First-principles data

| compound | system | theory | remark | result |
|---|---|---|---|---|
| hydrogen interstitial close to the amorphous Al2O3/amorphous InGaZnO4 interface | host a-InGaZnO4, depth from interface 1: 4.5 Å, bonded neighbors: 1 O at q = +1, 1 Ga at q = -1 | HISS | one site in one model; one charge is only metastable; the glass itself may hold the carrier; its depth differs with its charge; the same calculation in HSE06 missed its lab check | defect level (+1/-1) above E_V of a-InGaZnO4 3.74 eV |
| oxygen interstitial close to the amorphous SiO2/amorphous InGaZnO4 interface | charge-dependent bonding (+1: 1 In + 1 O, -2: 3 In), 3.0 Å within a-InGaZnO4 from interface 2 | TASK | one site in one model; a metastable level in HSE06; the glass itself may hold the carrier; includes a wider rearrangement of the stack; the same calculation in HSE06 missed its lab check | defect level (0/-1) above E_V of a-InGaZnO4 2.06 eV |